With r2SCAN+rVV10, we obtain for the reaction H2O → OH* + H* (dissociative adsorption) on unpassivated InAs(110) surface (periodic surface cell, 1.57 nm²) a length of the new H-As bond in the product of 1.52 Å and a length of the new O-In bond in the product of 2.01 Å.